First-principles data

HSE06-D3(BJ)//r2SCAN+rVV10 run on non-crystalline SiO₂ with 4.1 surface OH groups per square nanometer, reaction O-H* + HfI4 → O-HfI3* + HI at a full inhibitor layer of bis(dimethylamino)dimethylsilane (bound by SiMe2(NMe2)2 + H* → SiC4H12N* + C2H7N; 2.1 per nm²), less one molecule per cell,, surface cell area 1.45 nm² (remark: not checked against measurements; one patch of a glass that a learned potential made; the reference layer relaxed to a lower form; the slab has a lower form) finished: reaction energy to the adsorbed products, relative to the separated reactants = -0.68 eV
optB88-vdW//r2SCAN+rVV10 run on clean Mo(110) surface, reaction HCOOH → CHO2* + H* (by C-H scission), surface cell area 1.12 nm² (remark: not checked against measurements) finished: reaction energy to the adsorbed products, relative to the separated reactants = -2.03 eV
rev-vdW-DF2 run on the reaction Ru(EtCp)(dmpd)* + O* → Ru(CH3C(CH2)CHC(CH2)CH2)(EtCp)* + OH* on Ru(10-15), dmpd: 2,4-dimethylpentadienyl (remark: this method puts whole depositions too far uphill) finished: reaction energy for separately adsorbed reactants and products = -0.97 eV
rev-vdW-DF2 run on bond scission of adsorbed CH₂CC that gives CHCC* and H* on tungsten (110) (remark: not checked against measurements) finished: reaction energy for separately adsorbed reactants and products = -0.29 eV